Calculated properties

* Ba2VO4 (I4/mmm): HSE03 (remark: without LO-TO splitting) top zone-centre optical mode 585 cm^-1
* MgHfAg4 (Cmmm), at 6 GPa: optB88-vdW electronic DOS in a window of about ±0.2 eV centered on the Fermi energy 0.394 states/eV per atom
* Zn₃Cd₂In₂S₈ (zinc cadmium indium sulfide) (F222), -3.6% biaxial strain in the (001) plane, other dimensions held: DFT-HSE06 mean nearest-neighbor separation 2.339 Å, smallest first-neighbour distance of zinc 2.283 Å, largest Zn–ligand distance in the first coordination shell 2.379 Å
* Ba2PtAgN (P4/mmm): DFT-r2SCAN electronic DOS in a window of about ±0.2 eV centered on the Fermi energy 0.397 states/eV per atom, orientationally averaged unscreened plasma frequency 3.736 eV, basal-plane Drude plasma energy ħω_p 3.236 eV, Drude ħω_p (c-axis component) 4.575 eV, direction-averaged resistivity scaling figure of merit (ρ_0λ) 22.56 10⁻¹⁶ Ω m², (ρλ)_ab 29.04 10⁻¹⁶ Ω m²
* O4 P1 Sc1 (P2₁/c): WC (remark: doubtful: it includes the strain energy of another functional's geometry) formation energy per atom -2.77 eV/atom
* L11 PtCu, +4.5% biaxial strain in the (11-20) plane, other dimensions held: PET-OMAD-S (machine-learned potential) E_strain 68.70 meV atom⁻¹, average in-plane stress (tensile positive) 16.52 GPa
* ordered Sn₀.₂₅Ge₀.₇₅ (R3m), +1.5% biaxial strain in the (0001) plane: revTPSS electronic DOS in a window of about ±0.2 eV centered on the Fermi energy 0.060 states/eV per atom, E_strain -7.622 meV atom⁻¹, average in-plane stress (tensile positive) 2.104 GPa
* intermetallic SrLaNi₄ (F4̄3m): r2SCAN+rVV10 electronic DOS in a window of about ±0.2 eV centered on the Fermi energy 0.756 states/eV per atom
* MgCd₂S₃ (magnesium cadmium sulfide) (I4̄m2): revPBE0 calculated minimum vertical band gap 3.550 eV
* La₂PbTiO₆ (lanthanum lead titanium oxide) (R3̄): MACE-MPA-0 (machine-learned potential) volume per atom 15.3 Å³ per atom
* Al4 In1 N2 P3 (R3m), +3% biaxial strain in the (10-10) plane: r2SCAN+rVV10 E_strain 19.37 meV atom⁻¹, average in-plane stress (tensile positive) 5.872 GPa
* intermetallic NbVAl₆ (P4/mmm): PBEsol+DMFT largest persistent d-electron local moment in the paramagnet 0.162 Bohr magnetons, maximum short-time (τ = 0) d-shell moment 1.839 Bohr magnetons, quasiparticle mass enhancement factor m*/m_b 1.183